r²SCAN+D3(BJ)-ATM run on HfGeO4 in P4/nbm, (100) surface, 12.7 Å film finished: surface energy = 1.3 J/m^2
PET-OMat-S (machine-learned potential) run on Ti₅GaSb₂ in I4/mcm finished: formation energy = -0.5 eV atom⁻¹
r2SCAN run on TaNbNi in Fddd, (100)-oriented surface, 6.3 Å thick film finished: mean nearest-neighbour (NN) spacing = 2.507 Å, z_max − z_min of the slab's atomic positions = 4.975 Å, shortest nearest-neighbor distance = 2.429 Å
HISS run on Zr₃Ga₅ in Cmcm finished: DOS within ~0.4 eV of EF = 0.300 states/eV per atom
GAM run on Cr₂Si₂O₇ in C2/m, Sn substituting for Cr (SnCr), 1 of 6 replaced (remark: not the ground state) finished: total spin magnetic moment of the cell = 14 Bohr magnetons, largest atomic spin magnetic moment = 2.991 Bohr magnetons
HSE06 run on A15 V₃Pd, Cd substituting for vanadium (Cd(V)), 1 of 24 replaced finished: DOS within ~0.4 eV of EF = 0.761 states/eV per atom
PBEsol run on YGaN2 in P3121 finished: volume per atom = 14 Å³ per atom
PBEsol run on SrRuSi₃ in I4mm, neutral Ru vacancy (VRu), 25-atom cell, chemical potentials of the pure elements finished: formation energy E_f = 2.0 eV
MS0 run on W₄MoS₆Te₄ in Cm, isolated sheet, N = 2 layers finished: calculated direct gap Eg,dir = 0.981 eV
WC run on Sr₂Te₃Se₃ in Cm finished: hole effective mass mh* harmonically averaged over directions = 0.260 mₑ, median of the optical transition energies = 2.427 eV
r2SCAN run on InGa5P3Sb3 in P1, neutral In interstitial, 24-atom cell finished: calculated largest gap near EF = 0.408 eV, calculated energy of the lowest unoccupied state relative to the highest occupied state = 0.000 eV
HISS run on Mg2ScPd2 in P-3m1, (0001) surface, 11.0 Å film (remark: doubtful: it includes the strain energy of another functional's geometry) finished: surface energy = 0.8 J/m^2
PBEsol run on Cs2SrMnBr6 in P-3m1, neutral Cs vacancy, 30-atom cell, from the pure elements finished: formation energy E_f = 3.6 eV
SevenNet-0 (machine-learned potential) run on LaY₂Ni₄Zn₂ in C2/m, (010)-oriented surface, 8.2 Å thick film finished: surface energy = 1.0 J/m^2
PBEsol run on Na₂TlPS₄ in I4̄2m, (100)-oriented surface, 10.6 Å thick film finished: EA = 3.1 eV
WC run on TiPdGe in P63mc (remark: doubtful: it includes the strain energy of another functional's geometry) finished: formation energy = -0.7 eV atom⁻¹